DFT results

* CaInBi4 in Cmcm: r²SCAN+rVV10 N_3d(EF) of Ca in states/(eV·Ca atom) 0.37, N_5s(EF) of In in states/(eV·In atom) 0.11, N_5p(EF) of In in states/(eV·In atom) 0.39, N_6s(EF) of Bi in states/(eV·Bi atom) 0.045, N_6p(EF) of Bi in states/(eV·Bi atom) 0.55